H interstitial near the m-HfO2(001)/a-SiO2 interface, on the a-SiO2 side, 1.5 Å from interface 1, bonds: 1 O at charge +1, 1 Hf and 1 Si at charge -1 by HISS (remark: one site in one model; shallow levels aren't counted) => equilibrium defect charge state for EF at the monoclinic HfO2 VBM 1 e, most stable charge state with the Fermi level at the conduction-band minimum of monoclinic HfO2 -1 e